First-principles data

r²SCAN+rVV10+SOC run on Zr₅Sb₃Se [P6₃/mcm], N_Se, on 1 of 4 sublattice sites finished: density of states within about 0.4 eV of the Fermi level = 0.521 states/eV per atom
r²SCAN+SOC run on Zr₄NiZn₃ [P4/mmm], Cu_Zn (site 2 of 2), on 1 of 12 sublattice sites (remark: doubtful: it includes the strain energy of another functional's geometry) finished: substitution energy = 0.37 eV
DFT-r2SCAN run on Au₄Cu₂ZrPbTe₈ [Amm2] finished: volume = 30.8 Å³ per atom
r²SCAN+SOC run on Mg2Zn3SSe4 [Cm], (010) surface, 6.0 Å film (remark: doubtful: it includes the strain energy of another functional's geometry) finished: surface energy = 0.52 J/m²
DFT-HSE06 run on Au₂Ag₃Zn₆ (001) [C2/m], 10.0 Å slab finished: computed band gap = 0.00 eV
r²SCAN-L run on BaLa₂O₂ (101) [I4/mmm], 12.2 Å slab finished: density of states within about 0.2 eV of the Fermi level = 1.012 states/eV per atom
HISS run on Ti₃CoAl₈ [P2/m], V_Al⁰ (site 4 of 5), calculated in a cell of 24 atoms finished: density of states within about 0.4 eV of the Fermi level = 0.373 states/eV per atom
r²SCAN+SOC run on Zr₄NiGe [I422], V_Ge⁰, calculated in a cell of 24 atoms finished: density of states within about 0.4 eV of the Fermi level = 1.115 states/eV per atom
r²SCAN+SOC run on LaRu₂GeN [Cmcm] (remark: doubtful: it includes the strain energy of another functional's geometry) finished: formation energy = -0.71 eV per atom
DFT-PBEsol run on SrPbSe₂ (110) [P4/mmm], 9.2 Å slab (remark: doubtful) finished: surface energy = 0.28 J/m²
DFT-HSE06 run on Sc₈AsP₃Sb₄ [I4/mmm] finished: formation energy = -1.30 eV per atom
SCAN+rVV10 run on Ca2Zn7Al [P-4m2] finished: density of states within about 0.4 eV of the Fermi level = 0.421 states/eV per atom
DFT-r2SCAN run on AgLiMnAsTe4 [I-4] finished: formation energy = -0.33 eV per atom
DFT-PBEsol run on Mn (0001) [R3̄m], 9.9 Å slab finished: surface energy = 3.04 J/m²
DFT-r2SCAN run on VW₄Sn [Amm2] finished: density = 15.53 g/cm³, mean distance to the nearest neighbour = 2.710 Å, lattice constant a = 3.275 Å, lattice constant b = 4.436 Å, lattice constant c = 13.32 Å, mean distance from V to its 8 nearest neighbours = 2.727 Å
DFT-HSE06 run on MgHgTe2 [P-4m2], neutral Te vacancy, 32-atom cell finished: computed widest gap near the Fermi level = 1.631 eV, computed gap between filled and empty levels = 1.631 eV
DFT-PBEsol run on Ruddlesden-Popper Sr₂TiO₄ [I4/mmm], K_Sr, on 1 of 10 sublattice sites (remark: doubtful: the moment doesn't fit the electron count, so bands are partly filled on this k-mesh) finished: net spin moment of the cell = 0.702 μB, largest spin moment on one atom = 0.065 μB
DFT-PBEsol run on Ca₂Fe₂Ge₂N (010) [C2/m], 3.9 Å slab finished: surface energy = 1.51 J/m²
DFT-r2SCAN run on SnSi₂ [Pm], V_Si⁰ (site 3 of 8), supercell size: 24 atoms, chemical potential limit: Sn-rich finished: formation energy = 2.07 eV
DFT-r2SCAN run on MoCo3Si5 [P3m1], (11-20) surface, 7.5 Å film finished: density of states within about 0.2 eV of the Fermi level = 0.453 states/eV per atom
MACE-MPA-0 (machine-learned potential) run on HfTi3Cr2Ir2 [I4mm] finished: transverse speed of sound in a polycrystal = 2.389 km/s, elastic Debye temperature = 323.7 K
DFT-PBEsol run on TaNi [P4/nmm] finished: volume = 14.1 Å³ per atom
MGGAC run on rhombohedral BaTiO₃ [R3m], Lu_Ti, on 1 of 7 sublattice sites finished: computed widest gap near the Fermi level = 3.103 eV, computed gap between filled and empty levels = 0.000 eV [experiment: undoped BaTiO3 (perovskite, P4mm): band gap 3.3 eV (approximate)]
DFT-r2SCAN run on corundum-type Ti₂O₃ [R3̄c], Mn_Ti, on 1 of 16 sublattice sites finished: substitution energy = 1.93 eV
TM run on GaAl₃P₂Sb₂ [Cm] finished: mean electron effective mass = 0.24 electron masses
SevenNet-l3i5 (machine-learned potential) run on LaO2 [P-1], Cl substituting for O (site 3 of 3), 1 in 18 finished: substitution energy = -0.54 eV
TASK run on CsTlTe [P3m1], (11-20) surface, 7.5 Å film finished: computed smallest direct gap = 2.416 eV
SCAN+rVV10 run on In₆N₂AsPSb₂ [Cm] finished: density of states within about 0.4 eV of the Fermi level = 0.172 states/eV per atom
r²SCAN+rVV10 run on Ba₃ZrFe₂O₉ [P3̄m1], K_Ba (site 2 of 2), on 1 of 9 sublattice sites (remark: doubtful: the cells may differ in a second way, such as a distortion that only some of them made, so their differences needn't come from the stated change) finished: largest spin moment on one atom = 3.750 μB
DFT-HSE06 run on MgSnAt₄, V_At⁰ (next to 1 Mg and 2 Sn) in a sheet, 36-atom simulation cell, with respect to the elemental phases (remark: doubtful: it includes the strain energy of another functional's geometry) finished: formation energy = 2.43 eV
r²SCAN+SOC run on TiTaAlN (112̄0) [P6̄m2], 7.5 Å slab finished: work function = 3.52 eV
PET-OMAD-S (machine-learned potential) run on TiAuZn2 [Fm-3m], (110) surface, 6.6 Å film finished: surface energy = 1.42 J/m²